## AgPtCuAl5 (space group Cmcm)
EAM (force field) results
G_Hill: 42.94 GPa
Young's modulus E in the Hill approximation: 112.9 GPa
highest Γ-point phonon frequency of the simulation cell: 318.5 cm⁻¹
ΔE_mix vs. Cmmm Ag2CuAl5 and Cmmm Pt2CuAl5: 52.55 meV per atom
Poisson's ratio (Voigt–Reuss–Hill average): 0.315
aggregate compressional wave velocity VP: 4.876 km/s

## cubic U3HfN4 (space group Pm-3m, no. 221)
MACE-MPA-0 (machine-learned potential) results
G_Hill: 87.96 GPa
Young's modulus E in the Hill approximation: 234.3 GPa
highest Γ-point phonon frequency of the simulation cell: 420.4 cm⁻¹
ΔE_mix vs. Fm-3m UN and Fm-3m HfN: 8.972 meV per atom
Poisson's ratio (Voigt–Reuss–Hill average): 0.332
aggregate compressional wave velocity VP: 4.944 km/s

## triclinic AuPb2I7 (space group P-1, no. 2)
GGA-PBEsol results
G_Hill: 7.84 GPa
Young's modulus E in the Hill approximation: 19.81 GPa
Poisson's ratio (Voigt–Reuss–Hill average): 0.263
aggregate compressional wave velocity VP: 1.925 km/s
S-wave velocity of the polycrystalline material: 1.092 km/s

## trigonal In2AlSi3C3N3 (space group P31m, no. 157)
GGA-PBEsol results
G_Hill: 113.1 GPa
Young's modulus E in the Hill approximation: 281.8 GPa
highest Γ-point phonon frequency of the simulation cell: 788.4 cm⁻¹
ΔE_mix vs. P3m1 AlSiCN and P3m1 InSiCN: -10.46 meV per atom
Poisson's ratio (Voigt–Reuss–Hill average): 0.246
estimated Vickers hardness (empirical correlation): 17.08 GPa

## hexagonal Sn3Mg6Ba2 (space group P-62m, no. 189)
SevenNet-l3i5 (machine-learned potential) results
G_Hill: 13.98 GPa
Young's modulus E in the Hill approximation: 36.88 GPa
elastic stiffness constant C11: 51.66 GPa
elastic stiffness constant C12: 24.70 GPa
elastic stiffness constant C13: 23.20 GPa
elastic stiffness constant C33: 59.67 GPa

## tetragonal TiZrMg2 (space group P4mm, no. 99)
EAM (force field) results
remark: doubtful: it relaxed to a cell whose proportions differ from the given one's by over 8%
G_Hill: 27.82 GPa
Young's modulus E in the Hill approximation: 73.88 GPa
elastic stiffness constant C11: 130.6 GPa
elastic stiffness constant C12: 34.75 GPa
elastic stiffness constant C13: 57.44 GPa
elastic stiffness constant C33: 86.61 GPa

## monoclinic Sr2Ba4N3H3 (space group C2/m, no. 12)
r²SCAN results
G_Hill: 20.62 GPa
Young's modulus E in the Hill approximation: 51.82 GPa
ΔE_mix vs. P-3m1 Ba2NH and P-3m1 Sr2NH: 4.570 meV per atom
Poisson's ratio (Voigt–Reuss–Hill average): 0.257
aggregate compressional wave velocity VP: 3.591 km/s
S-wave velocity of the polycrystalline material: 2.055 km/s

## tetragonal AlTa4Ge (space group I422, no. 97)
PET-OMAD-S (machine-learned potential) results
G_Hill: 91.88 GPa
Young's modulus E in the Hill approximation: 236.4 GPa
elastic stiffness constant C11: 271.4 GPa
elastic stiffness constant C12: 158.5 GPa
elastic stiffness constant C13: 128.2 GPa
elastic stiffness constant C33: 287.5 GPa

## rhombohedral WVNb2C3 (space group R3m, no. 160)
PET-MAD-S 1.6 (machine-learned potential) results
G_Hill: 84.97 GPa
Young's modulus E in the Hill approximation: 227.5 GPa
elastic stiffness constant C11: 418.8 GPa
elastic stiffness constant C12: 143.7 GPa
elastic stiffness constant C13: 163.3 GPa
elastic stiffness constant C33: 343.9 GPa

## rhombohedral Ti6ZrSi4 (space group R-3m, no. 166)
PET-OMAD-S (machine-learned potential) results
G_Hill: 59.46 GPa
Young's modulus E in the Hill approximation: 155.1 GPa
elastic stiffness constant C11: 211.9 GPa
elastic stiffness constant C12: 92.45 GPa
elastic stiffness constant C13: 70.56 GPa
elastic stiffness constant C33: 308.7 GPa

## orthorhombic PbInRu (space group Imma, no. 74)
PET-OMAD-S (machine-learned potential) results
G_Hill: 35.94 GPa
Young's modulus E in the Hill approximation: 96.37 GPa
highest Γ-point phonon frequency of the simulation cell: 221.3 cm⁻¹
Poisson's ratio (Voigt–Reuss–Hill average): 0.341
aggregate compressional wave velocity VP: 3.740 km/s
S-wave velocity of the polycrystalline material: 1.838 km/s

## monoclinic Sn5Ge7 (space group Cm, no. 8)
PET-OMat-S (machine-learned potential) results
G_Hill: 30.21 GPa
Young's modulus E in the Hill approximation: 74.74 GPa
Poisson's ratio (Voigt–Reuss–Hill average): 0.237
estimated Vickers hardness (empirical correlation): 4.562 GPa

## monoclinic Al4FeMnMo6C4 (space group Cm, no. 8)
PET-OMat-S (machine-learned potential) results
G_Hill: 89.16 GPa
Young's modulus E in the Hill approximation: 229.0 GPa
highest Γ-point phonon frequency of the simulation cell: 670.5 cm⁻¹
ΔE_mix vs. P3m1 Mo3MnAl2C2 and P3m1 Mo3FeAl2C2: 2.524 meV per atom
Poisson's ratio (Voigt–Reuss–Hill average): 0.284
aggregate compressional wave velocity VP: 6.566 km/s

## monoclinic RbCsO2Cl (space group Cm, no. 8)
MACE-MPA-0 (machine-learned potential) results
G_Hill: 6.75 GPa
Young's modulus E in the Hill approximation: 17.67 GPa
Poisson's ratio (Voigt–Reuss–Hill average): 0.309
aggregate compressional wave velocity VP: 2.831 km/s
S-wave velocity of the polycrystalline material: 1.489 km/s
Debye temperature from elastic constants: 157.5 K

## IrPd (space group Fddd)
PET-OMat-S (machine-learned potential) results
G_Hill: 100.8 GPa
Young's modulus E in the Hill approximation: 267.1 GPa
elastic stiffness constant C11: 351.1 GPa
elastic stiffness constant C12: 206.4 GPa
elastic stiffness constant C13: 201.1 GPa
elastic stiffness constant C33: 372.2 GPa

## Mg2Pb2SnS5 (space group R-3m)
GGA-PBEsol results
G_Hill: 34.18 GPa
Young's modulus E in the Hill approximation: 87.32 GPa
elastic stiffness constant C11: 99.73 GPa
elastic stiffness constant C12: 40.46 GPa
elastic stiffness constant C13: 50.09 GPa
elastic stiffness constant C33: 110.6 GPa